Computed values

When the reaction Ti(CH3)2Cp2* → Ti(CH3)2(Cp)* + (Cp)* on Si-terminated C54-TiSi2(111) precovered with 8.8 Si per nm² (slab cell with a surface area of 1.82 nm²) is calculated with rev-vdW-DF2 (remark: this method missed its lab check on clean surfaces' barriers; a pose with a barely broken bond is lower; an adsorbed state may be short-lived; the search may have missed a lower arrangement of the layer), the transition-state energy relative to the adsorbed reactant is 1.29 eV.

When an adatom of N on free-standing monolayer 1T-ZrS2 is calculated with dielectric-dependent range-separated hybrid r2SCAN (remark: the same atoms are lower as another defect; such values missed their lab check), the ε(+1/0) − Ev is 1.12 eV, the Ec − ε(+1/0) is 1.74 eV, the ε(+1/0) − E_vac is -6.39 eV, the ε(0/−1) − Ev is 1.93 eV, the Ec − ε(0/−1) is 0.93 eV and the ε(0/-1) − E_vac is -5.58 eV.

When the second transition state in the aqueous oxidation of the Si-C bond of Si(OH)F2-CH3 (a cluster model of a low-k organosilicate) by peracetic acid (3 further explicit waters, etchant at 1 mol/L, multistep oxidation; at this point: C-O forms, Si-C breaks and O-O breaks) is calculated with B3LYP-D4/C-PCM, the length of the Si–C bond to the leaving group is 2.015 Å and the imag. freq. (abs. value) is 597 1/cm.

We ran r2SCAN ΔSCF on r2SCAN+rVV10 geometries on a surface Zn atom (bonded to H and 3 O; 1.2 Å below the adsorbate-free surface's top heavy atom) beside reacted trisilylamine (split into H8NSi3 (on O and Zn) and H (on Zn)) on hydroxylated wurtzite ZnO(0001) (5.6 bridging OH/nm²) (adsorbed at an areal density of 0.92/nm²) (remark: its lab check passed, but had no case like this; the slab has an unscreened polarization field; the slab's own field lowers the top's lines by roughly 0.2 eV against the substrate's; other products may be lower) and found that its Zn 2p3/2 relative binding energy (substrate line set to zero) is 0.00 eV and its Zn 2p3/2 initial-state shift vs. the substrate line is 0.23 eV.